Simulation summary

Ge/Si0.4375Ge0.5625 on Ge(110)
functional: HSE06 + spin-orbit coupling
electron barrier from the first layer into the second: -0.103 eV
hole barrier from the first layer into the second: 0.282 eV
calculated first layer's gap: 0.716 eV
calculated second layer's gap: 0.894 eV

Al0.5Ga0.5As/GaAs0.875Sb0.125 heterojunction on GaAs0.875Sb0.125(001)
functional: HSE06 + spin-orbit coupling
electron barrier from the first layer into the second: -0.463 eV
hole barrier from the first layer into the second: -0.424 eV
calculated first layer's gap: 1.88 eV
calculated second layer's gap: 0.993 eV

SrZrO3/PbZrO3 on NdScO3(001)
functional: a dielectric-dependent hybrid + spin-orbit coupling
hole barrier from the first layer into the second: -1.35 eV
calculated first layer's gap: 5.88 eV
calculated second layer's gap: 3.32 eV

NaTl-type LiGa(110)/cubic CdSe(110) stack
functional: r2SCAN+rVV10
shortest distance across: 2.58 Å
interface dipole: 0.123 eV

P42/mnm TiO2(100) on I4/mmm Ba2ZrO4(001)
functional: r2SCAN+rVV10
work of separation: 0.428 J/m²
shortest distance across: 2.95 Å
interface dipole: 1.36 eV

hexagonal MnAs(10-11)/rhombohedral NaLuS2(0001) stack
functional: r2SCAN+rVV10
remark: this method failed a lab check: work of separation
work of separation: 0.885 J/m²

cubic BaO(100)/perovskite GdScO3(100) stack, coincidence cell 2
functional: r2SCAN+rVV10
work of separation: 1.03 J/m²
shortest distance across: 2.18 Å
interface dipole: -2.05 eV

cubic TiW(110) [bcc (110)]/cubic HfRu(110) stack
functional: r2SCAN+rVV10
work of separation: 5.44 J/m²
shortest distance across: 2.67 Å
contact potential: 0.154 eV

cubic Xe(100)/orthorhombic Ag2BaSnS4(001) heterointerface
functional: r2SCAN+rVV10 with HSE06 band edges
valence offset (film less substrate): -3.00 eV
conduction offset (film less substrate): 2.65 eV

In0.25Ga0.75As/In0.3125Al0.5Ga0.1875As on InP(001)
functional: HSE06 + spin-orbit coupling
electron barrier from the first layer into the second: 0.493 eV
hole barrier from the first layer into the second: 0.296 eV
calculated first layer's gap: 0.609 eV
calculated second layer's gap: 1.40 eV

fcc Cu(111)/hexagonal CaIn2P2(0001) stack
functional: r2SCAN+rVV10
remark: this method failed a lab check: work of separation
work of separation: 2.36 J/m²

I4/mcm Ta2Ni(211) on I4/mmm Li2CN2(213)
functional: r2SCAN+rVV10
shortest distance across: 2.08 Å
interface dipole: 1.30 eV